Simulation summary

formula & method & remark & result \\
\hline
coherently strained Ru on Cu(100) & RPBE & the same calculation in r2SCAN+rVV10 missed its lab check on wetting & energy per atom to add monolayer 1 from the unstrained bulk metal (negative if it wets) 1.01 eV; energy per atom to add monolayer 2 from the unstrained bulk metal 0.24 eV; energy per atom to add monolayer 3 from the unstrained bulk metal 0.26 eV; change in surface energy from the first monolayer, against the bulk metal 2.40 J/m²; binding energy per atom of the first monolayer against free atoms (positive if bound) 4.96 eV; energy per atom to bury the first monolayer under the substrate's top layer -0.28 eV \\
coherently strained Ti on Os(0001) & PBEsol & the same calculation in r2SCAN+rVV10 missed its lab check on wetting & energy per atom to add monolayer 1 from the unstrained bulk metal (negative if it wets) -0.48 eV; energy per atom to add monolayer 2 from the unstrained bulk metal 0.03 eV; energy per atom to add monolayer 3 from the unstrained bulk metal 0.15 eV; change in surface energy from the first monolayer, against the bulk metal -1.20 J/m²; binding energy per atom of the first monolayer against free atoms (positive if bound) 6.31 eV; energy per atom to bury the first monolayer under the substrate's top layer -0.19 eV \\
coherently strained Zr on Mg(0001) & r²SCAN+rVV10 & this method missed its lab check on wetting & energy per atom to add monolayer 1 from the unstrained bulk metal (negative if it wets) 0.79 eV; energy per atom to add monolayer 2 from the unstrained bulk metal -0.09 eV; energy per atom to add monolayer 3 from the unstrained bulk metal 0.06 eV; change in surface energy from the first monolayer, against the bulk metal 1.44 J/m²; binding energy per atom of the first monolayer against free atoms (positive if bound) 5.17 eV; energy per atom to bury the first monolayer under the substrate's top layer -0.46 eV \\
pseudomorphic Au on Al(110) & r²SCAN+rVV10 & this method missed its lab check on wetting & energy per atom to add monolayer 1 from the unstrained bulk metal (negative if it wets) -0.64 eV; energy per atom to add monolayer 2 from the unstrained bulk metal 0.25 eV; energy per atom to add monolayer 3 from the unstrained bulk metal 0.02 eV; change in surface energy from the first monolayer, against the bulk metal -0.92 J/m²; binding energy per atom of the first monolayer against free atoms (positive if bound) 4.46 eV; energy per atom to bury the first monolayer under the substrate's top layer 0.16 eV \\
coherently strained Ni on Al(100) & rev-vdW-DF2 & the same calculation in r2SCAN+rVV10 missed its lab check on wetting & energy per atom to add monolayer 1 from the unstrained bulk metal (negative if it wets) -0.16 eV; energy per atom to add monolayer 2 from the unstrained bulk metal 0.42 eV; energy per atom to add monolayer 3 from the unstrained bulk metal 0.01 eV; change in surface energy from the first monolayer, against the bulk metal -0.31 J/m²; energy per atom to bury the first monolayer under the substrate's top layer -0.91 eV \\
coherently strained Zn on Ir(111) & RPBE & the same calculation in r2SCAN+rVV10 missed its lab check on wetting & energy per atom to add monolayer 1 from the unstrained bulk metal (negative if it wets) -0.74 eV; energy per atom to add monolayer 2 from the unstrained bulk metal -0.09 eV; energy per atom to add monolayer 3 from the unstrained bulk metal -0.02 eV; change in surface energy from the first monolayer, against the bulk metal -1.81 J/m²; binding energy per atom of the first monolayer against free atoms (positive if bound) 1.48 eV; energy per atom to bury the first monolayer under the substrate's top layer 0.35 eV \\
coherently strained Ti on Ta(110) & r²SCAN+rVV10 & this method missed its lab check on wetting & energy per atom to add monolayer 1 from the unstrained bulk metal (negative if it wets) -0.34 eV; energy per atom to add monolayer 2 from the unstrained bulk metal 0.08 eV; energy per atom to add monolayer 3 from the unstrained bulk metal 0.06 eV; change in surface energy from the first monolayer, against the bulk metal -0.71 J/m²; binding energy per atom of the first monolayer against free atoms (positive if bound) 5.22 eV; energy per atom to bury the first monolayer under the substrate's top layer 0.49 eV \\
pseudomorphic Mo film on the bare MgO(100) surface & rev-vdW-DF2 & the same calculation in r2SCAN+rVV10 missed its lab check on wetting & energy per atom to add monolayer 1 from the unstrained bulk metal (negative if it wets) 2.97 eV; energy per atom to add monolayer 2 from the unstrained bulk metal -0.19 eV; energy per atom to add monolayer 3 from the unstrained bulk metal 0.36 eV; change in surface energy from the first monolayer, against the bulk metal 5.41 J/m²; binding energy per atom of the first monolayer against free atoms (positive if bound) 3.79 eV \\